Simulation summary

Calculations on amorphous W$_{36}$Si$_{14}$N$_{50}$ with one W atom replaced by Zr (mean of the per-site values) with PBEsol on r2SCAN geometries (remark: not checked against measurements; a learned potential made the glass; only 2 sites gave a value; sites were chosen for an easy hop of the host's atom) yield an E$_{b}$(solute–V_W), neighbouring pair, positive for attraction of 0.55 eV and a ΔE$_{a}$ vs W self-diffusion, vacancy hop (barrier difference − binding) of -0.97 eV.